Simulation summary

According to r2SCAN+rVV10, the reaction AlBr* + F* + SiBr4(g) → AlBr2* + SiFBr3(g) at the added Al atom (originally bonded to 5 F) on α-AlF3(01-12) plus one AlF3 unit (surface unit cell of 1.92 nm²) (remark: not checked against measurements; a state may be metastable) has a ΔE_uptake of the ligand of -0.06 eV.

According to ωB97M-V//r2SCAN+rVV10, the reaction Al(NMe2)2* + F* + Ga(NMe2)3(g) → Al(NMe2)3* + GaF(NMe2)2(g) at a top Al atom (originally bonded to 3 O and 3 F) on fluorinated α-Al2O3(0001) with 15.3 F/nm² (surface unit cell of 1.37 nm²) (remark: not checked against measurements; a state may be metastable; the last uptake includes an O atom's return to its site) has a ΔE_uptake of the ligand of 1.39 eV.

At the RPBE//r2SCAN+rVV10 level, the reaction Hf* + Cl* + iPrOH(g) → Hf(OiPr)* + HCl(g) at a top Hf atom (originally bonded to 4 O and 3 Cl) on m-HfO2(-111) chlorinated to 9.2 Cl per nm² (surface unit cell of 1.31 nm²) (remark: not checked against measurements; a state may be metastable; includes the strain of a crowded layer; may include a rearrangement of the surface) shows a ΔE_uptake of the ligand of -1.94 eV.

According to r2SCAN+rVV10, the reaction Hf(NMe2)* + F* + Ga(NMe2)3(g) → Hf(NMe2)2* + GaF(NMe2)2(g) at a top Hf atom (originally bonded to 6 F) on HfF4(100) slab (surface unit cell of 1.52 nm²) (remark: not checked against measurements; a state may be metastable) has a ΔE_uptake of the ligand of 0.26 eV.